First-principles data

| compound | space group | system | method | remark | result |
|---|---|---|---|---|---|
| bare TiN(100) surface | - | surface N atom (bonded to 5 Ti, and to Al of the adsorbate; level with the adsorbate-free surface's top heavy atom) beside the adsorbed product of the step AlCl3 → AlCl2* + Cl*, areal coverage of 0.86 per square nanometer | RPBE ΔSCF on r2SCAN+rVV10 geometries | its lab check passed, but had no case like this; the product may have lower forms | N 1s core-level binding energy (CLBE, Fermi-level reference, aligned to one measured peak) 397.00 eV; binding energy offset of the nitrogen 1s photoemission peak from the substrate's own peak -0.22 eV |
| gaseous BMe3(NHMe2) | - | name: (dimethylamine)trimethylboron | G0W0@ωB97X-D3(BJ)//ωB97X-D3(BJ) | - | E_B of occupied level 1 (numbered from the HOMO, degenerate levels grouped) 9.7 eV; E_B of occupied level 2 (numbered from the HOMO, degenerate levels grouped) 11.0 eV; E_B of occupied level 3 (numbered from the HOMO, degenerate levels grouped) 12.2 eV; E_B of occupied level 4 (numbered from the HOMO, degenerate levels grouped) 12.5 eV; E_B of occupied level 5 (numbered from the HOMO, degenerate levels grouped) 13.4 eV; E_B of occupied level 6 (numbered from the HOMO, degenerate levels grouped) 14.1 eV |
| gaseous Ti(C13H21)2H (C13H21 has SMILES Cc1c(C)c(C)[c-](C(C)(C)C)c1C) | - | from the crystal, s.g. P1̄, 4 f.u./primitive cell, disorder removed (ordered model) | r2SCAN on an unrelaxed geometry taken from a crystal | - | S = 3/2 state energy relative to S = 1/2 244 kJ/mol |
| La,V co-doped antipolar orthorhombic Pbca HfO₂ with 6.25% La and 6.25% V on the cation sites | - | unstressed, disorder represented by a single Hf₂₈La₂V₂O₆₄ quasirandom cell | r2SCAN+rVV10 | - | CN_eff(O) 3.3; average length of bonds to O 2.114 angstrom |
| CH₃CO adsorbed on the Al/Ru termination of RuAl(110) | - | - | optB88-vdW//rev-vdW-DF2 | the same calculation in rev-vdW-DF2 missed its lab check | ΔE_form with CH₄, H₂O and H₂ gases as the energy reference 1.02 eV |
| a-In-Zn-O (cation ratio In:Zn = 5:1) | - | O atom (neighbours Zn at 1.97 Å (which has 4 O), In at 2.07 Å (6 O), In at 2.14 Å (5 O); 2.97 Å from the defect) at interstitial H (charge -1; as H on metal; nearest metals In at 1.8 Å, In at 1.9 Å, In at 3.0 Å, In at 3.5 Å and Zn at 3.6 Å) | LAK ΔSCF on r2SCAN geometries | not checked against measurements; a learned potential made the glass; usually not the lowest form at this charge; without the cell's charged background, about 0.2 eV higher per unit of positive charge | E_B(O 1s) − ⟨E_B(O 1s, defect-free film)⟩ -0.13 eV |
| hexagonal wurtzite-phase CdSe, space group P6₃mc (No. 186), with Al on 6.25% of the Cd sites (1.1×10^21 cm^-3) | - | non-SOC calculation, ordered array of charge-neutral dopants, undoped r2SCAN+rVV10 cell parameters | HSE06 on r2SCAN geometries | this method missed its lab check; the Fermi level is uncertain | Fermi level position above the VBM 2.975 eV; optical band gap widening 1.482 eV |
| wurtzite GaN | P63mc | Mg on Ga's site next to Mn on Ga's site, charge +1, spin 1, about Cs symmetry, nucleus: Ga with 4 N at 1.89 to 2.06 Å, 3.24 Å from the atom with the most spin, mean of 2 alike | PBEsol on HSE06 geometries | - | C_Q(⁶⁹Ga) 29.4 MHz; net unpaired spin inside the atomic Voronoi polyhedron 0.009 electrons |
| BaZrO₃ perovskite (2 Sc_Zr + 1 O vacancy per 8 f.u.) | - | lowest-energy config. found, stress = 0, SG P4/mmm, pseudocubic a ≤ b ≤ c | r2SCAN+rVV10 | this method missed its lab check; functionals disagree on whether it's polar; its symmetry isn't settled | wavenumber of the soft transverse optical phonon polarised along a 124 cm⁻¹; frequency of the b-polarised soft phonon 124 cm⁻¹; frequency of the soft mode polarized along c 105 cm⁻¹; fraction of the a-axis ionic permittivity due to the soft mode 0.34; soft-mode fraction of the ionic dielectric tensor component ε_ion,bb 0.34; ratio of the soft-mode dielectric strength to the ionic permittivity along c 0.55 |
| monoclinic (P21/c) ZrO2 with Si on 3.12% of the cation sites and Sn on 3.12% of the cation sites | - | stress-free, one quasi-random Zr30SiSnO64 cell | r2SCAN+rVV10 | - | density (ρ) 5.765 g/cm3; effective polar phonon frequency 352 cm⁻¹ |
| Zn_i near the a-HfO₂/a-In₃GaZn₂O₈ interface | - | 7.0 Å into the amorphous In3GaZn2O8 from interface 2, bonded to 4 O at charge +2 | DFT-HSE06 | one site in one model | total spin magnetization in charge state +2 0.00 μ_B; d(Zn–O), shortest bond of the Zn atom, q = +2 1.907 angstrom; intrinsic atomic orbital (IAO) partial charge of Zn in charge state +2 1.52 e |
| a-In–Ga–Zn–O with cation ratio In:Ga:Zn = 1:1:2 | - | O atom (bonded to 1 In and 2 Ga; 3.18 Å from the defect) at an O vacancy (charge 0; the missing O was bonded to 1 Ga and 2 Zn; nearest metals Zn at 1.6 Å, Ga at 1.6 Å, Zn at 2.1 Å, Zn at 3.3 Å and Ga at 3.3 Å) | DFT-r2SCAN | not checked against measurements; a learned potential made the glass; includes a lasting rearrangement of the glass; with the core hole its sign may differ | ΔE_B(O 1s, initial state) with respect to the pristine-film O average 0.32 eV; initial-state O 1s core-level binding energy shift relative to the same atom in the defect-free structure -0.19 eV |
| uncoated rutile-phase TiO₂(110) | - | ordered monolayer of the thiol C10H5F17S (R-SH → RS* + H*, R = 1H,1H,2H,2H-perfluorodecyl, H* on a surface anion) | optB88-vdW on rev-vdW-DF2 geometries | not checked against measurements; sensitive to the slab's thickness; a small difference, which magnifies errors | grafting energy per additional molecule between grafting densities of 2.09 and 2.61 nm⁻² (negative = favourable) -1.6 eV |
| bare CoO(100) surface | - | reaction Co(acnac)* + Hacnac(g) → Co(acnac)2* + H* (on O) (acnac = 4-iminopent-2-en-2-olate) at a top Co atom (originally bonded to 5 O), cell area 1.42 nm² | RPBE//r2SCAN+rVV10 | not checked against measurements; another spin state is close in energy | energy of reaction for ligand uptake -0.14 eV |
| a-In–Ga–Zn–O with cation ratio In:Ga:Zn = 2:1:3 | - | O atom (bonded to 2 In and 2 Zn; 3.30 Å from the defect) at interstitial H (charge +1; as a hydroxyl; nearest metals Ga at 2.5 Å, In at 2.5 Å, Ga at 2.8 Å, Zn at 2.9 Å and In at 2.9 Å) | DFT-r2SCAN | not checked against measurements; a learned potential made the glass; without the cell's charged background, about 0.2 eV higher per unit of positive charge; with the core hole its sign may differ | ΔE_B(O 1s, initial state) with respect to the pristine-film O average -0.04 eV; initial-state O 1s core-level binding energy shift relative to the same atom in the defect-free structure 0.41 eV |
| Ge(100)-(2×1) with coadsorbed SH and H (one pair per dimer, all SH along one edge of the dimer row) | - | band of the S-H stretch of weakly hydrogen-bonded SH bonded to Ge (one mode per cell) at the reacting site before the step S-H* + HfCl4 → S-HfCl3* + HCl, simulation cell of 1.3 nm² | DFT-PBEsol | - | wave number (harmonic) 2435 cm⁻¹ |
| OH on Ir(100) | - | - | optB88-vdW//rev-vdW-DF2 | the same calculation in rev-vdW-DF2 missed its lab check | energy of formation from H₂O(g) and H₂(g) -0.39 eV |
| reaction of the F⁻ anion with Si(OSiH₃)(OH)₂–OSiH₃ (model compound for SiO₂) that cleaves the Si–O linkage in water | - | 2 additional explicit water molecules, 1 M etchant, associative mechanism | DLPNO-CCSD(T)/CBS//B3LYP-D4 plus ωB97M-V/SMD solvation | this method missed its lab check | G(reactant complex) − G(separated reactants) at 25 °C 7.6 kJ/mol; free energy of the Si–F bond-forming transition state TS1 relative to the isolated reactants at 25 °C 21.4 kJ/mol; G_rel of the intermediate (adduct, 25 °C, separated reactants as reference) 11.3 kJ/mol; free energy of the second transition state (Si–O bond breaking) relative to the isolated reactants at 25 °C 54.0 kJ/mol; ΔG of the product complex vs. separated reactants (25 °C) 22.2 kJ/mol |
| Si(100)-(2×1), with one F on each dimer atom | - | etch step (*Si)SiF3 + Br(g) → *Si• + SiBrF3(g) (Br• breaking the last Si-Si back bond; once the site has reacted with 2 F2), 1.18 nm² cell | HSE06-D3(BJ)//r2SCAN+rVV10 with a ωB97M-V cluster correction | r2SCAN+rVV10 missed its lab check on barriers; a barrierless path may exist; its electronic state is in doubt; semilocal DFT tends to lower or remove radicals' barriers | reaction barrier with respect to the adsorbed reactant 0.61 eV |
| bixbyite In2O3 | Ia-3 | interstitial O next to interstitial O, charge -2, C1 symmetry, local vibrational mode: the 3rd highest of 5 | HSE06 at r2SCAN's lattice | its lab check passed, but had no case like this | harmonic vibrational frequency (80-site supercell, single k-point) 713 cm⁻¹ |
| adsorbate-free (1̄11) face of monoclinic-phase HfO₂ | - | band of the Hf-Cl stretch of Cl bonded to Hf (one mode per cell) at the reacting site before the step HfCl3* → HfCl2* + Cl* (earlier: HfCl4 dissociates at its bond to Cl), simulation cell of 1.3 nm² | rev-vdW-DF2 | not checked against measurements | out-of-plane IR intensity per cell 30 km/mol |
| bare Rh(111) | - | N atom (in C2H6N; bonded to 2 C, and to 2 Rh of the surface) of the adsorbed product of the step SiMe3* → SiMe2* + Me* (earlier: SiMe3(NMe2) dissociates at its bond to NMe2), coverage 1.01 per nm² | PBEsol ΔSCF on r2SCAN+rVV10 geometries | not checked against measurements; the product may have lower forms | core-level N 1s binding-energy shift (relative to N bonded to 2 C and Si in gaseous SiMe3(NMe2), after adding the adsorbate-free surface's work function) 0.04 eV |
| gas-phase dissociative electron attachment e⁻ + Se(NEt2)(OH) → Se(OH) + NEt2⁻ | - | - | PBE0-D3(BJ)//ωB97X-D3(BJ) | not checked against measurements | thermochemical threshold E_th(0 K) 1.57 eV |
| reaction Pt(CH3)2(CO)2* → Pt(CH3)2(CO)* + CO* on Si-terminated PtSi(011) (axes b < a < c) precovered with 5.7 Cl per nm² | - | A = 1.58 nm² | harmonic transition-state theory on optB88-vdW//rev-vdW-DF2 | the same calculation in rev-vdW-DF2 missed its lab check on clean surfaces' barriers; the surface itself rearranges; may be too fast, as any rise to the separated fragments isn't counted | log10(k_f/s⁻¹) at 200 °C 1.0; log10(k_f/s⁻¹) at 300 °C 3.2; log10(k_f/s⁻¹) at 400 °C 4.7 |